Computed values

Task: estimate the DFT-PBEsol result for ordered AlAs<sub>0.5</sub>Sb<sub>0.5</sub> (R3m) (-1% uniaxial deformation along [11-20]).
Answer: lowest optical-branch frequency at the BZ center (negative for an imaginary mode) 55.20 cm⁻¹, average lattice thermal conductivity at 300 K 32.49 W/mK, basal-plane (⊥ c) lattice thermal conductivity at T = 300 K 35.00 W/mK, c-axis phonon thermal conductivity κ<sub>ph</sub> at T = 300 K 27.47 W/mK and isotropic average of the lattice thermal conductivity tensor at 300 K in the absence of isotopic disorder 32.97 W/mK